First-principles data

When CsAg$_2$Sb in R$\bar{3}$m is calculated with hybrid DFT (HSE06), the calculated band gap is 0.00 eV.
We ran hybrid DFT (HSE06) on Ra$_2$LuRuO$_6$ in Fm$\bar{3}$m and found that its calculated band gap is 2.21 eV.